surface reaction RuCl₂(CO)₃_ads → RuCl₂(CO)₂_ads + CO_ads on Ru(0001) with a Si precoverage of 11.8 × 10¹⁴ atoms/cm², 1.02 nm² surface supercell | harmonic transition-state theory on r2SCAN+rVV10//rev-vdW-DF2 (remark: the same calculation in rev-vdW-DF2 missed its lab check on clean surfaces' barriers; the layer has a lower arrangement that the search missed; the barrier may be too high, as the path starts above the reactants' lowest state; the surface itself rearranges; the layer rearranges into a lower form than its reference; may be too fast, as any rise to the separated fragments isn't counted) | log10 of the reactive sticking probability at 300 °C: 0.0